## orthorhombic gallium aluminum arsenide (GaAl<sub>3</sub>As<sub>4</sub>) (Amm2, no. 38)
r2SCAN+D3(BJ)-ATM results
average volume per atom: 22.6 Å^3/atom

## HfRh3 (Pm-3m), -3.6% biaxial strain in the (001) plane, other dimensions held
r2SCAN meta-GGA results
average nearest-neighbour interatomic distance: 2.669 angstrom
shortest Hf–neighbor distance in the first coordination shell: 2.669 angstrom
distance from Hf to its farthest first-shell neighbor: 2.719 angstrom

## rhombohedral GeSe (R3m), -1% biaxial strain in the (0001) plane
DFT (PBEsol) results
theoretical E<sub>g</sub>: 0.23 eV
experimental value: unstrained GeSe (orthorhombic, Pnma): band gap = 1.1 eV (indirect)

## tetragonal HfGeO<sub>4</sub> (P-42<sub>1</sub>m, no. 113)
DFT (PBEsol) results
frequency of the lowest Γ-point optical mode (negative values denote imaginary frequencies): 91.19 cm⁻¹
mean electronic dielectric constant ε<sub>∞</sub>: 4.715
mean long-wavelength refractive index: 2.171
linear birefringence (e-ray index minus o-ray index): 0.117

## cubic Laves phase HfCo<sub>2</sub>, without spin polarization
DFT (PBE) results
lattice parameter a: 6.850 angstrom
mass per unit volume: 12.25 g/cm³
average nearest-neighbour interatomic distance: 2.561 angstrom
experimental value: HfCo2 (C15, Fd-3m): a = 6.896 Å (298 K)

## cubic Ti-Mo compound TiMo (Pm-3m, no. 221)
EAM (force field) results
E − E(Cmmm): 61.55 meV per atom

## rhombohedral magnesium platinum arsenide (MgPtAs<sub>2</sub>) (R3m, no. 160)
DFT-LDA results
density of electronic states g(E) within roughly 0.2 eV on either side of the Fermi level: 0.544 states/eV per atom
average band velocity magnitude at E<sub>F</sub>: 5.057 10⁵ m/s

## orthorhombic Zn<sub>4</sub>SSe<sub>2</sub>Te (Pmm2, no. 25), uniaxially strained by -2% along [100]
MACE-MPA-0 (machine-learned potential) results
ΔE vs. the undeformed cell: 2.013 meV per atom
σ (uniaxial, tension positive): -1.349 GPa